{"compound": "polar orthorhombic ZrO₂ (space group 29) with cation-site La at 6.25% and compensating O vacancies on 1.56% of the O sublattice", "system": "(001) film at -2% biaxial strain, one quasi-random Zr30La2O63 cell, single domain, axis 1 the long one and 3 along the polarization as counted from fluorite", "method": "r²SCAN", "remark": "not checked against measurements; functionals disagree widely", "e33 [C/m²]": -0.81}
{"compound": "amorphous oxide with a metal composition of In:Ga:Zn = 1:3:6", "system": "In atom (bonded to 5 O at 2.07 to 2.22 Å), defect-free, quenched sample 3", "method": "HSE06 on r2SCAN geometries", "remark": "such values missed their lab check, which had only other elements; a learned potential made the glass", "¹¹⁵In NQCC (C_Q) [MHz]": 275}
{"compound": "SiF₄ adsorption complex on OH-covered amorphous SiO₂, with 4.1 OH groups/nm²", "system": "coverage 0.69 per nm², intact", "method": "ωB97M-V//r2SCAN+rVV10", "remark": "the same calculation in r2SCAN+rVV10 missed its lab check; one small patch, and a learned potential made the glass; the surface is metastable, as it has a lower form", "electronic adsorption energy ΔE_ads, exothermic negative [eV]": -0.51}
{"compound": "scission of surface-bound Rh(CH₃)F₅ into surface-bound RhF₅ and CH₃ on Rh(111)", "method": "rev-vdW-DF2", "remark": "this method puts whole depositions too far uphill", "reaction energy at infinite separation of the adsorbed species [eV]": -0.60}
{"compound": "amorphous InGaZnO₄ cooled from the melt at 270 K/ps", "system": "In atom (neighbours O at 2.03, 2.04, 2.07 and 2.31 Å; nearest metal In at 3.18 Å; 2.18 Å from the defect) at an O vacancy (charge +1; the missing O was bonded to 1 In, 1 Ga and 2 Zn; nearest metals Ga at 1.9 Å, In at 2.2 Å, Zn at 2.4 Å, Zn at 2.6 Å and Ga at 3.4 Å)", "method": "LAK on r2SCAN geometries", "remark": "not checked against measurements; a learned potential made the glass; the isotropic part lacks core polarization; this form is never the stable one in HSE06", "¹¹⁵In Fermi contact hyperfine coupling [MHz]": 290, "weakest principal hyperfine coupling to the indium-115 nucleus [MHz]": 270, "principal ¹¹⁵In hyperfine coupling constant of intermediate magnitude [MHz]": 272, "¹¹⁵In A-tensor principal value (largest by absolute value) [MHz]": 327}
{"compound": "W(NtBu)2(NMe2)2 adsorbed on bare monoclinic HfO2(-111)", "system": "coverage 0.57 per nm², intact", "method": "r2SCAN+rVV10", "energy cost of deforming the surface to its adsorbed geometry [eV]": 0.73, "adsorbate preparation energy [eV]": 1.82, "adsorbate-surface interaction energy relative to the deformed fragments [eV]": -5.62, "nonlocal dispersion contribution to the adsorption energy [eV]": -1.28}
{"compound": "clean (110) surface of tungsten", "system": "SiH2I2 adsorbed on a full inhibitor layer of (dimethylamino)trimethylsilane (bound by SiMe3(NMe2) → SiC5H14N* + ½ H2; 2.0 per nm²), less one molecule per cell,, 1.48 nm² cell, gas at 10 Pa", "method": "transition-state theory on rev-vdW-DF2//r2SCAN+rVV10", "remark": "not checked against measurements; with estimated vibrations", "log10 θeq of the intact molecule at 400 °C, neglecting reactions": 0.0}
{"compound": "neutral Sc atom interacting with a neutral Lu atom in vacuum", "system": "lowest electronic state found, relative to the separate atoms", "method": "scalar-relativistic PBE0", "remark": "not checked against measurements", "pair potential V(r) at r = 2.2 Å [eV]": 0.165, "pair potential V(r) at r = 2.4 Å [eV]": -0.652}
{"compound": "Si (Fd-3m) doped with 1.85 at.% substitutional N (9.2×10²⁰ cm⁻³)", "system": "periodic array of neutral dopants, at the undoped r2SCAN lattice, site symmetry 3m, no spin-orbit coupling", "method": "LAK on r2SCAN geometries", "remark": "not checked against measurements; another form is close in energy, and other methods may prefer it", "energy shift upon doping of the lowest majority-spin level of the split conduction band minimum [eV]": -0.071, "spectral weight of the lowest-energy component of the split conduction band edge Ec for majority-spin electrons [%]": 64, "energy change from undoped to doped crystal for the second-lowest majority-spin sublevel of the conduction band minimum [eV]": 0.326, "spectral weight of the second-lowest level into which the conduction band edge splits (majority spin) [%]": 26}
{"compound": "amorphous Si₃N₄ terminated with 4.3 F atoms and 4.3 NH groups per nm²", "system": "etch step (*N)SiF3 + H(g) → *N• + SiHF3(g) (H• breaking the last Si-N back bond, from the Si side; once the site has reacted with 2 HF), at a site with one Si that starts bonded to F at 1.57, F at 1.58, F at 1.58 and N at 1.67 Å, whose 1.67 Å bond breaks, 1.16 nm² cell", "method": "r2SCAN+rVV10", "remark": "one patch of a glass that a learned potential made; one site of one small amorphous model; the surface is metastable, as it has a lower form", "ΔZPE for reactant adsorption [eV]": 0.02}
{"compound": "gas-phase dissociative ionization e⁻ + GaMe2(NHMe) → GaMe2 + NHMe⁺ (rearranged) + 2 e⁻", "method": "B2GP-PLYP-D3(BJ)//ωB97X-D3(BJ)", "remark": "not checked against measurements", "thermodynamic energy threshold E_thr at 0 K [eV]": 9.66}
{"compound": "tetragonal Al₃V", "space_group": "I4/mmm, no. 139", "system": "(103) facet, outer planes as cut: Al/Al/V/Al at depths of 0.0/0.6/1.1/1.7 Å, axes: 3.8 × 3.8 × 8.3 Å", "method": "optB88-vdW//rev-vdW-DF2", "remark": "not checked against measurements", "surface energy σ (at mid-range chemical potentials) [J/m2]": 1.92}
{"compound": "gas-phase oxidative addition Ru(C2H5)Cp(CO) + HCl → RuH(C2H5)CpCl(CO)", "method": "ωB97X-D3(BJ)", "ΔS‡(298 K, 1 bar) relative to separated reactants on the singlet surface [J/(mol K)]": -123.6, "zero-point energy correction to the activation enthalpy from separated reactants (singlet pathway) [kJ mol⁻¹]": 4.7}
{"compound": "amorphous oxide of In and Ga in the atomic ratio 1:1", "system": "Ga atom (bonded to 4 O at 1.81 to 1.89 Å), defect-free, quenched sample 3", "method": "LAK on r2SCAN geometries", "remark": "such values missed their lab check; a learned potential made the glass", "⁷¹Ga quadrupolar coupling constant C_Q [MHz]": -21.3}
{"compound": "diamond cubic Si", "system": "nearest-neighbor Nᵢ–C_Si pair, charge 0, spin 1/2, about C1 symmetry, nucleus: N with 3 Si at 1.73 to 1.79 Å, part of the defect, 1.73 Å from the atom with the most spin", "method": "HSE", "¹⁴N Fermi contact hyperfine constant [MHz]": 6.36, "dipolar hyperfine coupling T of ¹⁴N (A∥ = A_iso + 2T) [MHz]": 1.01, "quadrupolar coupling constant CQ for nitrogen-14 [MHz]": -2.52, "asymmetry parameter η": 0.69, "spin density integrated over the atom's Voronoi cell [electrons]": 0.021, "spin-up minus spin-down s occupation in the atom's PAW sphere [electrons]": 0.002}
{"compound": "the gas-phase reaction CH3CH2OH + SiF(OSiH3)3 → HF + Si(OSiH3)3(OCH2CH3)", "system": "second reactant: a molecular model of a fluoride; surface modeled: silica", "method": "ωB97X-D3(BJ)", "ΔS‡(298 K, 1 bar) relative to separated reactants on the singlet surface [J/(mol K)]": -207.7, "zero-point energy correction to the activation enthalpy from separated reactants (singlet pathway) [kJ mol⁻¹]": 3.4}
{"compound": "oxygen vacancy in amorphous indium–gallium–zinc oxide (In:Ga:Zn atomic ratio 3:1:2)", "system": "168-atom sample no. 3", "method": "DD-PBE0", "remark": "a learned potential made the glass; not checked against measurements; corrected for the glass's own relaxation", "long-range diffusion barrier relative to the most stable site, q = +2 [eV]": 1.53}
{"compound": "Ru(0001), with a quarter layer of O in hcp hollows (2×2)", "system": "Ga atom (in CH3Ga; bonded to C, and to 3 Ru of the surface) of reacted GaMe3 (split into CH3Ga (on Ru) and 2 × CH3 (on Ru)), coverage 0.99 per nm²", "method": "r2SCAN ΔSCF on r2SCAN+rVV10 geometries", "remark": "not checked against measurements; other products may be lower", "core-level Ga 2p3/2 binding-energy shift (relative to Ga bonded to 3 C in gaseous GaMe3, after adding the adsorbate-free surface's work function) [eV]": -1.73, "initial-state part of the Ga 2p3/2 shift (relative to Ga bonded to 3 C in gaseous GaMe3, after adding the adsorbate-free surface's work function) [eV]": 1.66, "final-state (screening) part of the Ga 2p3/2 shift (relative to Ga bonded to 3 C in gaseous GaMe3, after adding the adsorbate-free surface's work function) [eV]": -3.39}
{"compound": "the gas-phase reaction CH3CH(CH3)NH2 → CH3CHCH2 + NH3", "method": "transition-state theory on r2SCAN-D4//PBE0-D3(BJ) with Lindemann falloff", "remark": "the same calculation in ωB97M-V missed its lab check on main-group rates", "log10 k (s⁻¹) at 300 °C in 100 Pa N₂": -11.7}
{"compound": "cubic Y2O3", "space_group": "Ia-3", "system": "Si on Y's site next to interstitial H, in its lowest form at each charge", "method": "DD-r2SCAN", "remark": "not checked against measurements", "P_min (q = +2, EF at VBM), lowest principal value of the elastic dipole tensor Pij (P > 0 for expansion) [eV]": -12.2, "intermediate principal value of the elastic dipole tensor (positive = expansive) for charge state +2, Fermi level at the VBM [eV]": -9.5, "most positive principal value of the elastic dipole tensor for charge state +2, Fermi level pinned at the VBM (positive for an expansive defect) [eV]": -6.1}
{"compound": "the reactant complex of the gas-phase ligand exchange TaF5 + AlH(CH3)2 → TaHF4 + Al(CH3)2F", "system": "singlet", "method": "PBE0-D3(BJ)//ωB97X-D3(BJ)", "remark": "not checked against measurements", "ΔH_298 with respect to the isolated reactants [kJ mol⁻¹]": -101.1}
{"compound": "aq. reaction forming GeF(OH)₂(OOH) plus Ge(OH)₄ from H₂O₂ plus Ge(OH)₃(OGeF(OH)₂)", "system": "undissociated molecules at 1 mol/L in pure water, no explicit solvent", "method": "ωB97M-V/C-PCM//B3LYP-D4", "remark": "checked against only a few measurements", "ΔG of reaction (25 °C) [kJ mol⁻¹]": 21.1}
{"compound": "Cl diffusion along the Σ3 (112)[1-10] symmetric tilt grain boundary in bcc Mo", "method": "GGA-PBEsol", "remark": "the same calculation in r2SCAN missed its lab check", "ΔE_sub of Cl relative to the most stable Cl state there [eV]": 0.00, "E(Cl interstitial or interstitialcy) − E(most stable Cl state there) [eV]": 1.34}
{"compound": "gaseous GeH3(OH)", "system": "name: hydroxygermane", "method": "r2SCAN-D4//ωB97X-D3(BJ)", "remark": "not checked against measurements", "vertical ionisation energy (VIE) [eV]": 10.69, "adiabatic ionization energy [eV]": 10.36}
{"compound": "Ce-substituted Hf₀.₅Zr₀.₅O₂ (monoclinic, P21/c) with a Ce cation fraction of 9.38%", "system": "stress-free, one quasi-random Zr15Hf14Ce3O64 cell", "method": "LDA", "shortest cell edge in the pseudocubic setting [Å]": 5.116, "intermediate axis length of the pseudocubic unit cell [Å]": 5.190, "max(apc, bpc, cpc) [Å]": 5.266}
{"compound": "m-O₂Zr", "system": "N_O, charge 0, spin 1/2, on the O site with 3 Zr at a mean 2.09 Å, about C1 symmetry, nucleus: O with 3 Zr at 2.04 to 2.17 Å, 2.79 Å from the atom with the most spin", "method": "DD-PBE0 on HSE06 geometries", "remark": "this charge is never the stable one; the sign means little, as η is near 1", "CQ(¹⁷O) [MHz]": -0.82}
{"compound": "a-Al₂O₃ slab with 7.2 surface OH per nm²", "system": "bis(ethylbenzene)molybdenum adsorbed on a full inhibitor layer of (dimethylamino)trimethylsilane (bound by SiMe3(NMe2) + H* → SiC3H9* + C2H7N; 2.7 per nm²), less one molecule per cell,, 1.11 nm² cell, gas at 10 Pa", "method": "transition-state theory on r2SCAN+rVV10", "remark": "not checked against measurements; crowded by its periodic images; one patch of a glass that a learned potential made; the slab has a lower form; with estimated vibrations", "log10 θeq of the intact molecule at 250 °C, neglecting reactions": -6.2}
{"compound": "HfZrO4", "space_group": "Pc", "system": "Si on Hf's site next to a vacancy of Zr, polar orthorhombic phase, Hf and Zr in alternate (001) planes, charge -4, C1 symmetry", "method": "PBEsol at r2SCAN's lattice", "average Si–O bond length over 2 bonds to the defect Si [Å]": 1.619}
{"compound": "3C-SiC", "space_group": "F-43m", "system": "Ga on C's site", "method": "DD-RSH-CAM", "remark": "a charge may not be stable; this method missed its lab check", "(+3/+2) defect level above the top of the valence band [eV]": 0.20, "(+3/+2) defect level below the bottom of the conduction band [eV]": 2.24}
{"compound": "O adatom layer on CoAl(110) terminated by both Al and Co atoms", "system": "0.91 nm² cell", "method": "r2SCAN+rVV10//rev-vdW-DF2", "remark": "not checked against measurements; the surface itself rearranges; the energy of spin polarization is rev-vdW-DF2's; the program warned about an electronic state; the slab's lower magnetic state isn't used", "average formation energy per adsorbate at a coverage of 13.2 nm⁻², relative to gas-phase O₂ [eV]": -3.44}
{"compound": "tetragonal (P42/nmc) HfO₂ doped with 3.12 at.% Ti (cation basis)", "system": "stress-free, one quasi-random Hf31TiO64 cell", "method": "r2SCAN+rVV10", "effective number of nearest neighbors of Ti": 4.1, "average bond length of Ti [Å]": 1.878, "effective number of nearest neighbors of Hf": 6.6, "average bond length of Hf [Å]": 2.136, "effective number of nearest neighbors of O": 3.2, "average bond length of O [Å]": 2.126}
{"compound": "the reactant complex of the gas-phase oxidative addition RhCp(CO) + CH3CH2I → Rh(C2H5)CpI(CO)", "system": "singlet", "method": "ωB97M-V//ωB97X-D3(BJ)", "remark": "not checked against measurements", "ΔH_298 with respect to the isolated reactants [kJ mol⁻¹]": -117.4}